{"compound": "a-InGaZnO4 (low density, 5.53 g/cc)", "system": "In atom (neighbours O at 2.10, 2.12, 2.14, 2.22, 2.36 and 2.46 Å; nearest metal Zn at 3.07 Å; 3.0 Å from the defect) at an O vacancy (charge +2; the missing O was bonded to 2 In and 1 Ga; nearest metals In at 2.5 Å, Ga at 3.0 Å, In at 3.0 Å, Zn at 3.1 Å and In at 3.3 Å)", "method": "HSE06 ΔSCF on r²SCAN geometries", "remark": "not checked against measurements; a learned potential made the glass; without the cell's charged background, about 0.2 eV higher per unit of positive charge", "core-level In 3d binding-energy shift (relative to its element's mean in the defect-free film) [eV]": 0.14}